Within LAK on r²SCAN geometries, an O atom (bonded to 1 In and 3 Zn; 2.88 Å from the defect) at an O vacancy holding one H (charge +1; as H on metal; the missing O was bonded to 3 Ga; nearest metals Ga at 1.6 Å, Ga at 2.1 Å, Ga at 2.7 Å, Ga at 2.8 Å and In at 3.3 Å) in amorphous InGaZnO4 (cooled at 3 K/ps) (remark: such values missed their lab check; a learned potential made the glass; includes a lasting rearrangement of the glass) is found to have a ¹⁷O quadrupole coupling C_Q (eQV_zz/h) of 1.51 MHz.